Simulation summary

Compound & Space group & Case & Functional & Remark & Result \\
\hline
process e⁻ + TaO(OH) → TaO + OH⁻ (dissociative attachment, gas phase) & - & - & r2SCAN-D4//ωB97X-D3(BJ) & not checked against measurements & thermochemical threshold energy at 0 K 3.53 eV \\
TaN & P-6m2 & dissolved Cu, rich limits set by the pure elements or spontaneous vacancies, ignoring other compounds & optB86b-vdW on r2SCAN geometries & not checked against measurements; this route is in doubt & equilibrium activation energy of diffusion as an interstitial, from its most stable site (Ta-rich) 7.56 eV; equilibrium activation energy of diffusion as an interstitial, from its most stable site (N-rich) 10.23 eV \\
In-Ga-Zn oxide (amorphous, 4:2:3 metal atomic ratio) & - & Zn atom (bonded to 3 O; to 4 O without the defect; 1.63 Å from the defect) at an O vacancy (charge 0; the missing O was bonded to 1 In, 1 Ga and 1 Zn; nearest metals Ga at 1.5 Å, Zn at 1.6 Å, In at 2.1 Å, In at 3.2 Å and In at 3.4 Å) & DFT-r2SCAN & not checked against measurements; a learned potential made the glass; with the core hole its sign may differ & initial-state Zn 1s binding-energy shift (relative to its element's mean in the defect-free film) 0.90 eV; initial-state Zn 1s binding-energy shift (relative to the same atom without the defect) 0.94 eV \\
Si-I & - & interstitial niobium atom (Nb$_\text{i}$), in its lowest form at each charge & DFT-r2SCAN & - & lowest principal value of the elastic dipole (positive if it expands the crystal) (charge 0) 4.1 eV; middle principal value of the elastic dipole (positive if it expands the crystal) (charge 0) 4.1 eV; highest principal value of the elastic dipole (positive if it expands the crystal) (charge 0) 5.3 eV \\
hexagonal La2O3 & P-3m1 & F on O's site, on the 1a site with 6 La + 6 O neighbours at a mean 2.94 Å & DD-RSH-CAM & this charge state isn't settled & distance from the F atom to its nearest neighbour, La (charge -1) 2.78 Å; displacement of the F atom from the lattice site (charge -1) 0.00 Å \\
aqueous conversion of [Cu(HPO4)(H2O)4] (square pyramidal, doublet, ligand bound by 1 phosphoryl O, protonated at phosphoryl O) to [Cu(HPO4)(H2O)4] (octahedral, doublet, ligand bound by 2 phosphoryl O, protonated at phosphoryl O) & - & ligand, in any protonation state: phosphate & ωB97M-V/SMD//B3LYP-D4 with no outer waters & not checked against measurements & standard Gibbs energy change at 25 °C 1.8 kJ/mol \\
In-Ga-Zn oxide (amorphous, 3:1:2 metal atomic ratio) & - & In atom (neighbours O at 2.11, 2.12, 2.13, 2.19, 2.24 and 2.31 Å; nearest metal Ga at 3.01 Å; 2.66 Å from the defect) at interstitial H (charge 0; as H on metal; nearest metals Zn at 1.7 Å, In at 2.6 Å, In at 2.7 Å, Zn at 3.0 Å and Ga at 3.0 Å) & HSE06 on r2SCAN geometries & a learned potential made the glass; the structure isn't a minimum in HSE06; this form is never the stable one in HSE06 & net s spin on the atom (in its PAW sphere) -0.002 electrons; net p spin on the atom (in its PAW sphere) -0.003 electrons; net d spin on the atom (in its PAW sphere) 0.000 electrons \\
gaseous BaS⁺ & - & doublet, cation of: barium monosulfide & ωB97X-D3(BJ) & - & zero-point energy 0.022 eV; harmonic wavenumber 349 cm-1 \\
amorphous SiO$_2$ surface bearing 4.1 OH groups per nm² & - & reaction [C6H4N3]* + Ru(tmm)(CO)3 → [C6H4N3]Ru(tmm)(CO)2* + CO (Ru(tmm)(CO)3 = tricarbonyl(trimethylenemethane)ruthenium) at a full inhibitor layer of benzotriazole (bound by benzotriazole + OH* → C6H4N3* + H2O; 2.1 per nm²), less one molecule per cell,, 1.45 nm² cell & rev-vdW-DF2//r2SCAN+rVV10 & not checked against measurements; one patch of a glass that a learned potential made; the reference layer relaxed to a lower form; the slab has a lower form & reaction energy (from the separated reactants to the adsorbed products) 0.78 eV; reaction energy (from the separated reactants to the separated products) 0.94 eV \\
cubic Ir$_3$V & No. 221 & averaged over orientations, single crystal with fully diffuse surfaces & r2SCAN + spin-orbit coupling + a Boltzmann size-effect model & not checked against measurements; its bulk resistivity comes from a calculation that missed its lab check & thin-film resistivity at 295 K (5 nm thick) 23.3 μΩ cm; thin-film resistivity at 295 K (10 nm thick) 18.1 μΩ cm; thin-film resistivity at 295 K (20 nm thick) 15.2 μΩ cm; thin-film resistivity at 295 K (50 nm thick) 13.5 μΩ cm \\
lone Ca atom on a substrate-free pristine 1H-MoS$_2$ single layer & - & - & RPBE on r2SCAN+rVV10 geometries & not checked against measurements; assumes that the spin changes freely & barrier to pass through the sheet from where it lands 6.60 eV \\
gas-phase ion-pair formation e⁻ + RhMe(CO)2 → RhMe(CO)⁻ + CO⁺ + e⁻ & - & - & PBE0-D3(BJ)//ωB97X-D3(BJ) & not checked against measurements & thermochemical threshold energy at 0 K 14.26 eV \\
In-Ga-O in the amorphous phase (In:Ga at. ratio 1:2) & - & Ga atom (neighbours O at 1.81, 1.83 and 1.88 Å; H at 1.66 Å; nearest metal Ga at 3.04 Å; 1.66 Å from the defect) at an O vacancy holding one H (charge +1; as H on metal; the missing O was bonded to 2 In and 1 Ga; nearest metals Ga at 1.9 Å, In at 2.2 Å, In at 2.4 Å, Ga at 3.0 Å and Ga at 3.4 Å) & LAK on r2SCAN geometries & such values missed their lab check; a learned potential made the glass & quadrupole coupling C_Q of ⁷¹Ga 20.2 MHz; field-gradient asymmetry η 0.49 \\
HfO$_2$/SiO$_2$/Si(110) & - & Si dangling bond (backed by three Si, a centre of the Pb family) near the interface, 0.9 Å into the Si from interface 1, the upper (110) face of Si against SiO2 & DFT-HSE06 & one site in one model; shallow levels aren't counted & stable charge with the Fermi level at the VBM of Si 1 e; stable charge with the Fermi level at the CBM of Si 0.00 e \\
decomposition of adsorbed CHCNC to adsorbed CHC and adsorbed CN on Al/Ir-terminated IrAl(110) & - & - & r2SCAN+rVV10//rev-vdW-DF2 & not checked against measurements & reaction energy (each species adsorbed separately) -0.44 eV \\
rutile TiO2 with 2 In for Ti and 2 F for O in 8 formula units & - & lowest arrangement found, stress-free, space group Amm2 & DFT-PBEsol & not checked against measurements & lowest zone-center optical phonon (24-atom cell, no LO-TO splitting) 72 cm-1; highest zone-center optical phonon (24-atom cell, no LO-TO splitting) 796 cm-1 \\